Formula  Case  Functional  Remark  Conduction band minimum below the vacuum level [eV]
CdBr2  sheet  HSE06@PBE  -  3.64
SnZrS2Se2  2D slab, biaxial strain ε∥ = +0.5%  r²SCAN  doubtful  6.26
W2S2SeTe  sheet  HSE06  doubtful  3.94
CrOCl  sheet, -1% uniaxial strain in its plane, at right angles to a shortest lattice vector  HSE06  -  4.21